## TiIr2Zn (Fm-3m), element: Zn
PBEsol, harmonic results
PBEsol rms displacement of Zn along one axis at 298 K: 0.067 Å